First-principles data

| Crystal | Symmetry | System | Theory | Remark | Energy of formation [eV] |
|---|---|---|---|---|---|
| Sn₅Ge₃Si₄ | P3m1 | V_Sn× defect (site 5 of 5), 36-atom cell, μ_i = μ_i(pure element) | vdW-DF2 | doubtful: it includes the strain energy of another functional's geometry | -1.9 |
| KRbCs₄Sb₂ | P6̄m2 | V_Sb× defect (next to 8 Cs and 3 Rb), 32-atom cell, μ_i = μ_i(pure element) | MACE-MPA-0 (machine-learned potential) | - | 2.0 |
| RuCr₈ | I4/mmm | V_Cr× defect (14-fold site), Ru-rich limit, 27-atom supercell | AM05 | doubtful: it includes the strain energy of another functional's geometry | 2.3 |
| NbTi₂Zr₂N₅ | R3m | Nb_Zr× defect (site 2 of 2), 40-atom cell, μ_i = μ_i(pure element) | DFT-HSE06 | doubtful: it includes the strain energy of another functional's geometry | 1.2 |
| Ga₃In₄As₇ | P1 | V_In× defect (site 4 of 4), 28-atom cell, μ_i = μ_i(pure element) | PBEsol+D3(BJ) | doubtful: it includes the strain energy of another functional's geometry | 3.4 |
| Ga₃In₅Se₄S₄ | P1 | V_Se× defect (site 4 of 4), 32-atom cell, μ_i = μ_i(pure element) | r2SCAN+D3(BJ)-ATM | - | 2.3 |
| TiZr₄Hf₂N₇ | Cm | V_Zr× defect (site 4 of 4), 42-atom cell, μ_i = μ_i(pure element) | BEEF-vdW | doubtful: it includes the strain energy of another functional's geometry | 2.3 |
| Ga4Al2N3P3 | P2 | neutral N vacancy (next to 2 Al and 2 Ga), 24-atom cell, from the pure elements | DFT-r2SCAN | - | 2.8 |
| Ga₈P₃As₃Sb₂ | Amm2 | V_As× defect (site 1 of 2), 32-atom cell, μ_i = μ_i(pure element) | DFT-HSE06 | doubtful: it includes the strain energy of another functional's geometry | 3.2 |
| RuPdCaGe₂ | I4̄m2 | Geᵢ× defect, 25-atom cell, μ_i = μ_i(pure element) | DFT-r2SCAN | - | 3.7 |
| Al₉InSb₁₀ | P1 | In_Al× defect (site 4 of 9), 40-atom cell, μ_i = μ_i(pure element) | DFT-HSE06 | doubtful: it includes the strain energy of another functional's geometry | 0.2 |
| Cu₂LaSrAs₂ | P3̄m1 | Sr_La× defect, 24-atom cell, μ_i = μ_i(pure element) | DFT-HSE06 | doubtful: it includes the strain energy of another functional's geometry | 0.8 |
| La₃CaSe₄ | Cmmm | Seᵢ× defect, 32-atom cell, μ_i = μ_i(pure element) | DFT (LDA) | doubtful: it includes the strain energy of another functional's geometry | 0.1 |
| Y₆Ge₂SbSe₃ | P1̄ | Sb_Y× defect (next to 1 Ge, 2 Sb and 3 Se), 36-atom cell, μ_i = μ_i(pure element) | DFT-PBEsol | - | 3.1 |
| SnRaF₆ | R3̄ | Liᵢ× defect, 24-atom cell, μ_i = μ_i(pure element) | r2SCAN+D3(BJ) | - | -0.5 |
| AlGaHgS₃Se | P1 | Se_Hg× defect, 35-atom cell, μ_i = μ_i(pure element) | DFT (LDA) | doubtful: it includes the strain energy of another functional's geometry | 1.8 |
| AlTa₂ | I4₁/amd | Nᵢ× defect, Al-rich limit, 24-atom supercell | BEEF-vdW | doubtful: it includes the strain energy of another functional's geometry | -1.0 |
| Cs3PoSe | P-6 | neutral Po vacancy (site 2 of 2), 30-atom cell, from the pure elements | DFT-r2SCAN | doubtful | 3.1 |
| La₅Si₂Sb | Fmmm | V_Sb× defect, 32-atom cell, μ_i = μ_i(pure element) | DFT-HSE06 | doubtful: it includes the strain energy of another functional's geometry | 4.0 |
| TiAg₂MgSe₄ | I4̄ | Ti_Mg× defect, 32-atom cell, μ_i = μ_i(pure element) | DFT-PBEsol | - | 1.3 |
| CuAsSe | Pnma | V_Cu× defect, 24-atom cell, μ_i = μ_i(pure element) | DFT-r2SCAN | - | 0.3 |
| AgAu₄Ni | P4/mmm | V_Au× defect (next to 4 Ag and 8 Au), 24-atom cell, μ_i = μ_i(pure element) | r2SCAN+rVV10 | - | 0.9 |
| SnGe₃Si | Cm | Ge_Si× defect (site 2 of 2), 30-atom cell, μ_i = μ_i(pure element) | DFT-PBEsol | doubtful: it relaxed to a cell whose proportions differ from the given one's by over 8% | -0.1 |
| Ge₅Si₂C₉ | Pm | V_C× defect (site 1 of 9), 32-atom cell, μ_i = μ_i(pure element) | DFT (LDA) | doubtful: it includes the strain energy of another functional's geometry | 0.3 |